First-principles data

With r²SCAN+rVV10, we obtain for the barium lanthanum sulfide Ba5La3S8 (R-3m, No. 166) a C_abs/V of a small sphere in water (400–700 nm) of 5.0 μm²/μm³ and a C_abs/V of a small sphere in water (700–1350 nm) of 32 μm²/μm³.

Calculations on intermetallic Ca3YZn4 (P4/mmm, No. 123) with r2SCAN yield a ⟨q_Bader⟩(Ca) of 1.29 e, a ⟨q_Bader⟩(Y) of 1.48 e and a ⟨q_Bader⟩(Zn) of -1.34 e.

Calculations on the bismuth selenide Bi8Se7 (P-3m1, No. 164) with r²SCAN+rVV10 yield a mean Bader basin volume V_Bader of Bi of 29.0 Å^3 and a mean Bader basin volume V_Bader of Se of 31.8 Å^3.

Calculations on intermetallic ZrMn6Ga2Sn4 (P6/mmm, No. 191) with r2SCAN yield a Zr 4d PDOS per atom integrated over occupied states of 3.3, a Zr 4d-band center vs. EF (occupied states) of -1.79 eV, a Mn 3d PDOS per atom integrated over occupied states of 5.7, a Mn 3d-band center vs. EF (occupied states) of -2.88 eV, a Ga 4s PDOS per atom integrated over occupied states of 1.4 and a Ga 4s-band center vs. EF (occupied states) of -6.18 eV.

Calculations on the tungsten molybdenum selenide WMoSe4 (P-6m2, No. 187) with r²SCAN+rVV10 shifted to the HSE06 gap yield a computed optical absorption onset relative to Eg of 0.47 eV, a direct absorption onset at α = 10 μm⁻¹ of 2.01 eV, an α at 589 nm (direct transitions only) of 13 per μm and a maximum theoretical PV efficiency for a 0.5-micrometer-thick absorber (direct absorption only) of 20.3 %.

Calculations on intermetallic MgHfCo2 (Fm-3m, No. 225) with r2SCAN yield a plasma frequency of 3.01 eV, a root-mean-square Fermi velocity of 3.66 ×10⁵ m/s and a ρλ of 21.2 ×10⁻¹⁶ Ω m².

With r²SCAN+U+rVV10, we obtain for the silver iron bromide Ag2FeBr4 (I-42m, No. 121) a magnetic moment of 0.00 μ_B/atom.

With r²SCAN+U, we obtain for Cs3Sr2UO6 (C2/m) an electron effective mass of 0.68 m0.

With r2SCAN, we obtain for intermetallic Hf3ZrZn8 (P3m1, No. 156) a mean Bader basin volume V_Bader of Hf of 17.0 Å^3, a mean Bader basin volume V_Bader of Zr of 16.5 Å^3 and a mean Bader basin volume V_Bader of Zn of 15.9 Å^3.

With r2SCAN, we obtain for the palladium niobium oxide PdNb2O6 (C2/c, No. 15) a volume per atom of 13.1 Å³/atom.

With r2SCAN, we obtain for La6Ni4RuAl3Sn (P-6m2) a mean Bader basin volume V_Bader of La of 24.4 Å^3, a mean Bader basin volume V_Bader of Ni of 20.0 Å^3, a mean Bader basin volume V_Bader of Ru of 23.2 Å^3, a mean Bader basin volume V_Bader of Al of 16.3 Å^3 and a mean Bader basin volume V_Bader of Sn of 42.0 Å^3.

With r2SCAN, we obtain for Mg2Pt9Zn (P4/mmm) a DOS at EF with SOC of 0.95 per eV per atom and a cohesive energy with SOC of 4.78 eV per atom.

With r²SCAN+U, we obtain for Sr6Cr2RuO12 (P-1) a volume magnetization μ0M of 0.084 T.

With r2SCAN, we obtain for the lanthanum manganese nickel germanide La2MnNi3Ge4 (P-4m2, No. 115) a nearest-neighbour Ni–Ge distance of 2.40 Å, a nearest-neighbour Mn–Ge distance of 2.52 Å and a nearest-neighbour La–Ge distance of 3.20 Å.

Calculations on Y8As3PSe3 (R-3m) with r²SCAN+rVV10 yield a bulk modulus B of 77 GPa.

With r²SCAN+rVV10, we obtain for Cu5SbCl12 (C2/m, No. 12) a ΔE to next VB (same spin) of 0.65 eV.

With r²SCAN+rVV10, we obtain for C8H14O12Sr2 (P21/c) an elastic constant C44 of 16.8 GPa, an elastic constant C55 of 24.6 GPa, an elastic constant C66 of 15.6 GPa, an elastic constant C15 of -6.0 GPa, an elastic constant C25 of -12.5 GPa and an elastic constant C35 of 12.5 GPa.

Calculations on Hf3Zr3Al2 (R32) with r2SCAN yield a Zr quadrupolar coupling magnitude of 54.6 MHz, a highest NQR transition frequency for Zr of 16.4 MHz and a Vzz(Al) of -0.02 ×10²¹ V/m².

With HSE06, we obtain for Pb2Pt3O8 (C2/m) a computed bandgap energy of 2.05 eV.

Calculations on intermetallic GdNi2Sn2 (P4/nmm, No. 129) with r2SCAN yield a maximum local spin magnetic moment μ_spin within a sphere of 7.13 Bohr magnetons.

Calculations on the lithium chromium zirconium sulfide LiCrZrS4 (Imma, No. 74) with r2SCAN yield a formation energy relative to the convex hull of 11 meV atom⁻¹, an energy of cohesion of 4.72 eV per atom and a theoretical density of 3.34 g/cm3.

With r2SCAN, we obtain for Sc6CoBi2 (P-62m) a formation energy of -0.50 eV per atom.

Calculations on KVO(SO4)2 (P2_12_12_1, No. 19) with r2SCAN yield a formation energy relative to the convex hull of 0.0 meV atom⁻¹, an energy of cohesion of 4.70 eV per atom and a theoretical density of 2.78 g/cm3.

Calculations on NbO(N2H6)F5·H2O (Pnma) with r²SCAN+rVV10 yield a N 2p PDOS per atom integrated over occupied states of 3.7, an occupied N 2p band center relative to the valence band maximum of -6.59 eV, a H 1s PDOS per atom integrated over occupied states of 0.4, an occupied H 1s band center relative to the valence band maximum of -6.20 eV, a Nb 4d PDOS per atom integrated over occupied states of 2.3 and an occupied Nb 4d band center relative to the valence band maximum of -2.99 eV.

With r2SCAN, we obtain for intermetallic BaPt5Au7 (Imm2, No. 44) a ⟨q_Bader⟩(Ba) of 1.41 e, a ⟨q_Bader⟩(Pt) of -0.20 e and a ⟨q_Bader⟩(Au) of -0.06 e.

With r2SCAN, we obtain for Ba3YNb2O9 (P-3m1) a Ba 5d contribution to N(EF) in states per eV per Ba atom of 0.051, an Y 4d contribution to N(EF) in states per eV per Y atom of 0.22, a Nb 4d contribution to N(EF) in states per eV per Nb atom of 0.94 and an O 2p contribution to N(EF) in states per eV per O atom of 0.033.

With r2SCAN, we obtain for the silver gold germanide Ag3Au2Ge (Imma, No. 74) a mean Bader basin volume V_Bader of Ag of 17.4 Å^3, a mean Bader basin volume V_Bader of Au of 19.9 Å^3 and a mean Bader basin volume V_Bader of Ge of 15.5 Å^3.

With r2SCAN, we obtain for δ-yttrium dihydride (Fm-3m, No. 225) an interband ε2 at 0.5 eV of 0.00, an interband ε2 at 0.75 eV of 0.00, an interband ε2 at 1 eV of 0.00, an interband ε2 at 1.25 eV of 0.00, an interband ε2 at 1.5 eV of 0.00 and an interband ε2 at 2 eV of 0.68.

Calculations on SnVSe2 (P63/mmc) with HSE06 yield a computed bandgap energy of 0.00 eV.

Calculations on Mg2MnNbN4 (P2/m) with r²SCAN + spin-orbit coupling yield a magnetic polarization J (spin only) of 0.53 T.

With r²SCAN+rVV10, we obtain for RbPdI2Br6 (P1, No. 1) a mean Bader basin volume V_Bader of Rb of 29.9 Å^3, a mean Bader basin volume V_Bader of Pd of 15.5 Å^3, a mean Bader basin volume V_Bader of I of 44.0 Å^3 and a mean Bader basin volume V_Bader of Br of 34.9 Å^3.

Calculations on Zr5Sn3Si (P63/mcm) with r2SCAN yield a mean Bader basin volume V_Bader of Zr of 16.6 Å^3, a mean Bader basin volume V_Bader of Sn of 29.1 Å^3 and a mean Bader basin volume V_Bader of Si of 21.4 Å^3.